Computed values

| formula | case | functional | remark | ⟨E⟩ − E_VBM of the lowest minority-spin V d conduction-band level [eV] | lowest minority-spin conduction-band V d level, bottom relative to E_VBM [eV] | upper band edge of the lowest minority-channel V d state in the conduction band relative to the VBM [eV] | occupancy of the lowest-energy minority-spin V d-like state in the CB [%] | V contribution to the lowest V d level in the conduction band, minority-spin channel [%] |
|---|---|---|---|---|---|---|---|---|
| hexagonal SiC (4H, P6₃mc) with 1.3×10²¹ V atoms/cm³ occupying 2.78% of the C positions | dopants neutral and periodically repeated, site with 4 Si nearest neighbours (hexagonal), cell held at the undoped r2SCAN lattice, Wyckoff site symmetry m, SOC off | HSE06 on r²SCAN geometries | not checked against measurements; another form is close in energy, and other methods may prefer it | 3.84 | 3.68 | 3.88 | 0.0 | 46 |